Nb2CSb MAX phase(11-20) slab in P63/mmc, 6.6 Å thick
functional: r²SCAN
E_vac − EF: 4.08 eV

α-Zr in P63/mmc, (11-20) surface, 4.8 Å film
functional: GGA-PBE
E_vac − EF: 3.24 eV
lab value: Zr (P63/mmc): work function = 3.96 eV (photoelectric)

HfRh3(111) slab in Pm-3m, 4.5 Å thick
functional: RPBE
E_vac − EF: 4.50 eV

MgCd3, (0001) film, about 10 Å thick
functional: GGA-PBE
E_vac − EF: 3.98 eV

Mn2B in I4/mcm, (101) surface, 8.0 Å film
functional: revPBE
remark: doubtful
E_vac − EF: 4.40 eV

CoCu5(001) slab in P2/m, 12.4 Å thick
functional: RPBE
E_vac − EF: 4.68 eV

Pt2CdZn in P4/mmm, (110) surface, 4.1 Å film
functional: r²SCAN
E_vac − EF: 4.71 eV

Pt3Au2Cu, (100) thin film, ca. 9 Å thick, in the ordered crystal's own setting
functional: revPBE
E_vac − EF: 4.86 eV

TiVC2(10-10) slab in R-3m, 3.5 Å thick
functional: GGA-PBE
E_vac − EF: 3.79 eV

MnSb, (11-20) thin film, around 8 angstroms thick, outermost manganese swapped out for platinum
functional: GGA-PBEsol
E_vac − EF: 4.93 eV

TiO(10-11) slab in P-62m, 4.7 Å thick
functional: GGA-PBEsol
E_vac − EF: 3.40 eV
lab value: TiO (phase not stated): work function = 4.7 eV (photoemission spectroscopy)

hexagonal MoP(11-20) slab, 6.5 Å thick
functional: GGA-PBE
E_vac − EF: 4.56 eV

NbW3C4(100) slab in Imm2, 7.4 Å thick
functional: LDA
E_vac − EF: 4.68 eV

FeVS2Te2 in Cm, 2D slab, 2-layer
functional: PBE+D3(BJ)
remark: doubtful
E_vac − EF: 4.18 eV

NiFe(10-10) slab in R-3m, 3.6 Å thick
functional: GGA-PBEsol
E_vac − EF: 4.68 eV

IrO2(001) slab in Pa-3, 7.3 Å thick
functional: r²SCAN
E_vac − EF: 5.53 eV

VTaO4(100) slab in I-4m2, 5.8 Å thick
functional: r2SCAN+rVV10
E_vac − EF: 3.96 eV

CoCu(11-20) slab in P-6m2, 6.1 Å thick
functional: GGA-PBE
E_vac − EF: 3.90 eV

HfCoSi(110) slab in F-43m, 8.2 Å thick
functional: r2SCAN+rVV10
E_vac − EF: 3.82 eV

LiAl3, (111) film, about 12 Å thick, with Ga for the outermost Al
functional: GGA-PBEsol
E_vac − EF: 4.09 eV

rock-salt TiN(001) slab in Fm-3m, 10.6 Å thick
functional: GGA-PBE
E_vac − EF: 2.91 eV
lab value: TiN (Fm-3m): work function = 4.5 eV (approximate value)

Hf3S5Te, neutral sulfur vacancy (site 4 of 5) in a sheet, simulation box of 27 atoms
functional: RPBE
remark: doubtful
E_vac − EF: 4.51 eV

fcc Ag(001) slab, 10.1 Å thick
functional: GGA-PBEsol
E_vac − EF: 4.32 eV
lab value: work function = 4.64 eV (fcc, single crystal, (001) face)

CrAlB3(010) slab in Cm, 8.8 Å thick
functional: r²SCAN
remark: doubtful
E_vac − EF: 4.36 eV

CdSnAs2(11-20) slab in R-3m, 6.0 Å thick
functional: optB88-vdW
E_vac − EF: 4.62 eV

MoPt2, (001) film, about 12 Å thick, with Ag for the outermost Pt
functional: SCAN
E_vac − EF: 4.70 eV

BiSbSe3, neutral bismuth-on-selenium antisite defect (next to 3 Bi) in a sheet, biaxial strain ε∥ = +1.5%, cell size 35 atoms
functional: GGA-PBEsol
remark: doubtful
E_vac − EF: 5.36 eV

eta2-AlCu in C2/m, (100) surface, 6.0 Å film
functional: revPBE
E_vac − EF: 4.12 eV

PtCuAl4(100) slab in I422, 12.3 Å thick
functional: GGA-PBE
E_vac − EF: 4.27 eV

Ta2Se in P4/nmm, (100) surface, 5.0 Å film
functional: GGA-PBEsol
E_vac − EF: 3.90 eV

HfSiTe(100) slab in P4/nmm, 7.3 Å thick
functional: GGA-PBE
E_vac − EF: 4.29 eV

ordered W0.5Mo0.5Te2 in Pmn21, 2D slab, 2-layer
functional: rev-vdW-DF2
E_vac − EF: 4.63 eV